Computed values

When a vacant O site near the amorphous Al$_{2}$O$_{3}$/monolayer WSe$_{2}$ interface (Al$_{2}$O$_{3}$ (amorphous), 4.8 Å in from interface 1, site with aluminum coordination 3, μ$_{e}$ at the valence band top of WSe$_{2}$ (monolayer), energy referred to O$_{2}$ molecules) is calculated with HISS (remark: one site in one model; not checked against measurements), the formation energy (charge +1) is 6.40 eV and the formation energy (charge 0) is 7.06 eV.
We ran PBEsol + defect scattering theory on interstitial H next to a vacancy of Cu in CuAl (C2/m) (vacancy on the 4i Cu site whose nearest neighbor is Al at 2.38 Å, cell with β = 125°) (remark: not checked against measurements) and found that its residual resistivity in the dilute limit (averaged over directions) is 5.68 μΩ cm per at.%.
When the reaction CH3* + H* → CH4(g) (recombinative desorption) at two top atoms that face each other across a trough (Si-CH3 and Si-H) on otherwise H-covered Si(110) (1.25 nm² cell) is calculated with transition-state theory on HSE06-D3(BJ)//r²SCAN+rVV10 (remark: r2SCAN+rVV10 missed its lab check on barriers), the log10 of the rate constant of crossing the barrier in s⁻¹ (from the start of the path, 400 °C) is -8.4, the log10 of the rate constant of crossing the barrier in s⁻¹ (from the start of the path, 600 °C) is -3.4, the log10 of the rate constant of crossing the barrier in s⁻¹ (from the start of the path, 800 °C) is -0.2 and the log10 of the rate constant of crossing the barrier in s⁻¹ (from the start of the path, 1000 °C) is 1.9.
We ran ωB97X-D3(BJ) on Rh(CH$_{2}$CHCH$_{2}$)(CO)$_{2}$ + CH$_{3}$CH$_{2}$I → Rh(CH$_{2}$CHCH$_{2}$)(C$_{2}$H$_{5}$)I(CO)$_{2}$ (gas phase, oxidative addition) (remark: the path may end in a higher isomer of the product) and found that its C-I distance (broken bond, in the product) is 4.83 Å and its C-I Mayer bond order (broken bond, in the product) is 0.10.
When a surface Hf atom (bonded to 4 F and 4 O; 2.2 Å below the adsorbate-free surface's top heavy atom; one of 2 alike) beside reacted SF4 (split into F3S (with no bond to the surface) and F (on Hf)) on monoclinic HfO$_{2}$($\bar{1}$11) fluorinated to 18.3 F atoms/nm² (at a coverage of 0.76/nm²) is calculated with PBEsol ΔSCF on r²SCAN+rVV10 geometries (remark: its lab check passed, but had no case like this; the surface is metastable, as it has a lower form; other products may be lower; less sure for a transition metal in a compound), the core-level Hf 4f7/2 binding-energy shift (relative to the substrate's own line) is 0.92 eV.
When gaseous PtCl2(cod) (name: dichloro(1,5-cyclooctadiene)platinum) is calculated with ωB97X-D3(BJ), the Hirshfeld charge on the Pt atom is 0.42 e, the Hirshfeld charge on each Cl atom is -0.32 e and the Hirshfeld charge on the 1,5-cyclooctadiene ligand is 0.20 e.
When a surface As atom (bonded to 3 In, and to Zn of the adsorbate; 0.3 Å below the adsorbate-free surface's top heavy atom) beside the adsorbed product of the step ZnEt2 → ZnEt* + Et* on clean InAs(110) (at a coverage of 0.64/nm²) is calculated with HSE06 ΔSCF on r²SCAN+rVV10 geometries (remark: its lab check passed, but had no case like this; its calibration, in a metal, may not carry over; the product may have lower forms), the core-level As 3d5/2 binding energy (from the vacuum level of the adsorbate-free surface, calibrated to one measured line) is 45.51 eV.
When a Ga atom (bonded to 4 O; 3.58 Å from the defect) at an O vacancy (charge +2; the missing O was bonded to 4 Zn; nearest metals Zn at 2.4 Å, Zn at 2.8 Å, Zn at 3.0 Å, Zn at 3.1 Å and Ga at 3.6 Å) in In-Ga-Zn oxide (amorphous, 1:3:6 metal atomic ratio) is calculated with HSE06 on r²SCAN geometries (remark: such values missed their lab check; a learned potential made the glass; includes a lasting rearrangement of the glass), the quadrupole coupling C_Q of ⁷¹Ga is 18.4 MHz.
When a C atom (in C5H5; bonded to H and 2 C, and to Al of the surface) of the adsorbed product of the step RuCp2 → Ru(C5H5)* + C5H5* on adsorbate-free Al (111) facet (at a coverage of 0.91/nm²) is calculated with RPBE ΔSCF on r²SCAN+rVV10 geometries (remark: not checked against measurements; the product may have lower forms), the core-level C 1s binding-energy shift (relative to C bonded to H, 2 C and Ru in gaseous RuCp2, after adding the adsorbate-free surface's work function) is -1.82 eV.
We ran rev-vdW-DF2 on Al(acac)(CH3) adsorbed on Al-terminated Ni2Al3(10-11) (acac: acetylacetonate) and found that its shortest bond from adsorbate Al to surface Al is 2.73 Å, its shortest bond from adsorbate O to surface Al is 1.87 Å, its shortest bond from adsorbate C to surface Al is 2.14 Å, its Al-C bond length within the adsorbate is 1.96 Å, its longest C-C bond length within the adsorbate is 1.52 Å and its longest Al-O bond length within the adsorbate is 1.92 Å.
When C on Si's site with added H near the interface of pseudomorphic Si0.75Ge0.25 on Si(001) (3.4 Å from interface 1 on the Si side) is calculated with DFT-HSE06 (remark: one site in one model; not checked against measurements), the passivation reaction energy (negative if exothermic) exchanging atoms with H2 molecules (Fermi level at mid-gap of Si0.75Ge0.25) is 0.61 eV.
We ran PW6B95-D3(BJ)//ωB97X-D3(BJ) on the complex between the products Ta(CH$_{3}$O)$_{4}$I and CH$_{3}$OH of the gas-phase Ta(CH$_{3}$O)$_{5}$ + HI protolysis (multiplicity: singlet) (remark: not checked against measurements) and found that its enthalpy at 298 K relative to the separated reactants is -95.4 kJ/mol.
When the gas-phase reaction RhCl(PF3)2 → RhCl(PF3) + PF3 is calculated with a collision-limit estimate on ωB97M(2)//PBE0-D3(BJ) (remark: not checked against measurements; spin-orbit coupling is treated only roughly; a ground state's spin is unsure), the log10 of an upper bound on the high-pressure rate constant in s⁻¹ (300 °C) is -0.8 and the log10 of an upper bound on the high-pressure rate constant in s⁻¹ (400 °C) is 2.2.
We ran DFT-r2SCAN on a Ga atom (bonded to 4 O; 3.75 Å from the defect) at interstitial H (charge +1; as a hydroxyl; nearest metals Ga at 2.5 Å, In at 2.6 Å, Ga at 2.7 Å, Ga at 2.8 Å and In at 3.2 Å) in amorphous In-Ga oxide (In:Ga = 1:2) (remark: such values missed their lab check; a learned potential made the glass) and found that its quadrupole coupling C_Q of ⁷¹Ga is 12.4 MHz and its field-gradient asymmetry η is 0.73.
When vacancy-mediated Ca diffusion in HfB$_{2}$ (P6/mmm) (substitutional on the Hf site, paired with V_Hf) is calculated with RPBE on r²SCAN geometries (remark: the same calculation in r2SCAN missed its lab check; may not be converged with the cell's size), the activation energy of diffusion at a fixed vacancy concentration is 6.36 eV.
We ran DFT-PBEsol on W diffusion along the Σ19 (116)[1-10] symmetric tilt grain boundary in bcc Mo (remark: the same calculation in r2SCAN missed its lab check) and found that its energy of the substitutional W above the most stable state of W there is 0.00 eV, its energy of the pair of substitutional W and a vacancy on Mo sites above the most stable state of W there is 0.99 eV and its energy of the W interstitial or interstitialcy above the most stable state of W there is 0.33 eV.
We ran HSE06 on r²SCAN+rVV10 geometries on Hf$_{0.5}$Zr$_{0.5}$O$_{2}$ (polar orthorhombic, No. 29) doped with Ca and W on 3.12% and 3.12% of the cation sites respectively (zero stress, single Hf$_{15}$Zr$_{15}$CaWO$_{64}$ SQS cell, homogeneous polarization switching with polar and spacer layers interchanged) (remark: not checked against measurements) and found that its switching barrier is 46.4 meV per formula unit.
We ran r²SCAN on HSE06 geometries on Mn on Ga's site next to a vacancy of Ga in wurtzite GaN (P63mc) (charge 0, spin 5/2, about Cs symmetry, nucleus: Ga with 4 N at 1.95 Å, 3.19 Å from the atom with the most spin, mean of 2 alike) (remark: may be spin-contaminated; the isotropic part lacks core polarization; in a test radical the isotropic part was over 25% off the all-electron value) and found that its isotropic ⁶⁹Ga hyperfine coupling a is 9.18 MHz and its axial ⁶⁹Ga hyperfine coupling b (A∥ = a + 2b) is 0.60 MHz.
We ran DFT-PBEsol on the band of the Hf-O stretch of OH bonded to Hf (the lower in wavenumber of 2 such; one mode per cell) at the reacting site after the step O-HfCl2(OH)* + H2O → O-HfCl(OH)2* + HCl (earlier: HfCl4 binds at O-H and loses Cl as HCl, then H2O replaces the grafted group's Cl with OH, releasing HCl) on α-cristobalite SiO$_{2}$(101) with a single-silanol density of 4.9 nm⁻² (supercell cross-section 1.6 nm²) (remark: such values missed their lab check in r2SCAN+rVV10; the product may have lower forms) and found that its harmonic wavenumber is 552 cm-1.
When H transfer from adsorbed CH$_{3}$CH$_{2}$OH to the surface, leaving adsorbed CH$_{3}$CHOH, on Ru(0001) already bearing 1.9 MeCp ligands per square nanometer (cell cross-section 1.59 nm^2) is calculated with harmonic transition-state theory on RPBE//rev-vdW-DF2 (remark: any barrier to entering the layer is left out), the log10 of the reaction probability per collision from the gas (300 °C, if the layer doesn't block it) is -13.2.
We ran r²SCAN+rVV10//rev-vdW-DF2 on the surface reaction RhCl(CO)$_{2}$(ads) → RhCl(CO)(ads) + CO(ads) on CH$_{3}$-covered Rh(111) (6.0 CH$_{3}$ per nm²) (cell cross-section 1.01 nm^2) (remark: the same calculation in rev-vdW-DF2 missed its lab check on clean surfaces' barriers; the barrier may be too high, as the path starts above the reactants' lowest state; the layer rearranges into a higher form than its reference, and a lower one may exist; the search may have missed a lower arrangement of the layer; any barrier to entering the layer is left out; the slab's lower magnetic state isn't used) and found that its energy of the transition state relative to the gas-phase reactant is -3.24 eV.
We ran r²SCAN+rVV10//rev-vdW-DF2 on the reaction SiH2I2* → SiH2I* + I* on Si-terminated PtSi(011) (axes b < a < c) precovered with 6.3 I per nm² (1.58 nm² cell) (remark: the same calculation in rev-vdW-DF2 missed its lab check on clean surfaces' barriers; the barrier may be too high, as the path starts above the reactants' lowest state; the layer rearranges into a higher form than its reference, and a lower one may exist) and found that its energy of the transition state relative to the gas-phase reactant is 1.29 eV.
We ran r²SCAN+rVV10 on the reaction O-H* + AlCl3 → O-AlCl2* + HCl (first ligand exchange) on amorphous Ta$_{2}$O$_{5}$ with 4.7 OH/nm² (periodic surface cell, 1.27 nm²) (remark: this method missed its lab check on barriers; a higher saddle may lie on the way; one patch of a glass that a learned potential made; other bonds change too) and found that its activation barrier (from the adsorbed state) is 1.19 eV.
When an O atom (bonded to 2 In and 1 Zn; 3.25 Å from the defect) at interstitial H (charge -1; as H on metal; nearest metals In at 1.8 Å, In at 2.3 Å, In at 2.4 Å, In at 3.6 Å and In at 3.7 Å) in amorphous In-Zn-O with In:Zn = 5:1 is calculated with LAK on r²SCAN geometries (remark: such values missed their lab check; a learned potential made the glass; usually not the lowest form at this charge; includes a lasting rearrangement of the glass), the quadrupole coupling C_Q of ¹⁷O is 3.35 MHz.
When O-deficient antipolar orthorhombic (Pbca) Hf$_{0.5}$Zr$_{0.5}$O$_{2}$ with 1.56% of the O sites vacant, uncompensated (in-plane lattice fixed to the polar phase's (111) plane at -2% biaxial strain, most stable orientation of this phase, one Hf$_{16}$Zr$_{16}$O$_{63}$ special quasirandom structure) is calculated with DFT (LDA) (remark: not checked against measurements), the shortest edge of the pseudocubic cell is 4.940 Å, the middle edge of the pseudocubic cell is 4.970 Å and the longest edge of the pseudocubic cell is 5.154 Å.
We ran DFT-HSE06 on an O vacancy in a stack of monoclinic HfO2(010) between Mo(110) electrodes (9.1 Å from the electrode's outer plane at interface 2, in the monoclinic HfO2, at a site bonded to 4 Hf, 9.4×10¹³ per cm²) (remark: one site in one model; not checked against measurements) and found that its formation energy at the electrode's Fermi level (against O2 molecules) is 6.47 eV, its scavenging energy to move this site's O into the electrode (negative if favourable) (between the electrode's inner atoms) is 5.99 eV and its energy to move this site's O to the nearer interface (negative if favourable) is 1.75 eV.
When an O atom (of a hydroxyl; neighbours In at 2.19 Å (which has 6 O), In at 2.23 Å (6 O), In at 2.40 Å (5 O); H at 0.980 Å; 0.98 Å from the defect) at interstitial H (charge +1; as a hydroxyl; nearest metals In at 2.6 Å, In at 2.6 Å, In at 2.9 Å, In at 3.2 Å and Ga at 3.4 Å) in amorphous In-Ga-O with In:Ga = 2:1 is calculated with LAK with a full core hole on r²SCAN geometries (remark: such values missed their lab check; a learned potential made the glass), the shift of the onset of the O K-edge absorption (relative to the same atom without the defect) is 1.84 eV and the shift of the centroid of the O K-edge absorption (relative to the same atom without the defect) is 0.44 eV.
We ran RPBE//r²SCAN+rVV10 on the reaction Zr* + F* + Hacac(g) → Zr(acac)* + HF(g) at a top Zr atom (originally bonded to 6 F; already out on the surface, 6.4 Å from its lattice site) on fluorinated ($\bar{1}$11) surface of monoclinic ZrO$_{2}$ with 18.0 F atoms per nm² (on a reconstructed surface, cell area 1.33 nm²) (remark: not checked against measurements; includes a rearrangement of the surface; the surface has many rebuilt forms, and lower ones may exist; the surface is metastable, as it has a lower form) and found that its reaction energy of the ligand's uptake is 0.51 eV.
We ran DFT-r2SCAN on wurtzite AlN co-doped with Mg (16.7% of cation sites) and Hf (16.7% of cation sites) ((0001) thin film, in-plane biaxial strain 0%, one Al$_{32}$Mg$_{8}$Hf$_{8}$N$_{48}$ quasirandom supercell, homogeneous ferroelectric switching along the path through the planar h-BN-like configuration) (remark: the same calculation in r2SCAN+rVV10 missed its lab check; real films switch at far lower fields) and found that its intrinsic coercive field from the path's steepest slope (forward) is 24.6 MV/cm and its intrinsic coercive field from the path's steepest slope (backward) is 24.2 MV/cm.
When the reaction O-H* + SnMe(NMe2)3 → O-SnMe(NMe2)2* + HNMe2 (first ligand exchange) on amorphous InGaZnO$_{4}$ with a surface OH density of 6.9 nm⁻² (slab area 1.16 nm² per cell) is calculated with r²SCAN+rVV10 (remark: one patch of a glass that a learned potential made), the highest occupied level of the slab (before the step, relative to vacuum) is -5.87 eV, the lowest unoccupied level of the slab (before the step, relative to vacuum) is -4.00 eV, the highest occupied level of the slab (after the step, with any gaseous product gone, relative to vacuum) is -4.58 eV and the lowest unoccupied level of the slab (after the step, with any gaseous product gone, relative to vacuum) is -3.65 eV.
We ran r²SCAN molecular dynamics on a recoiling W atom in WS2 (2H polytype, bonded to 6 S, 150-atom cell at 0 K, at r2SCAN+rVV10's lattice, kicked along [-1 0.52 0.48 0.11], 36° from pointing at a bonded neighbour, on a line that passes 0.9 Å from the W atom 3.0 Å ahead, one trajectory after a recoil of 35.7 eV) and found that its distance of the struck atom from its site (at 1056.52 fs) is 2.25 Å.
When the $\mathrm{Cu_{Hf}}$ defect in hafnon (HfSiO$_{4}$) (total magnetization (μB): 1 for q = -2, 0 for q = -3) is calculated with DFT-r2SCAN (remark: such values missed their lab check), the relaxation energy (charge -2, from the geometry of charge -3) is 0.91 eV, the Huang Rhys factor (charge -2, from the geometry of charge -3) is 21, the effective phonon energy (charge -2, along the -2/-3 configuration coordinate) is 34 meV, the relaxation energy (charge -3, from the geometry of charge -2) is 0.88 eV, the Huang Rhys factor (charge -3, from the geometry of charge -2) is 21 and the effective phonon energy (charge -3, along the -2/-3 configuration coordinate) is 32 meV.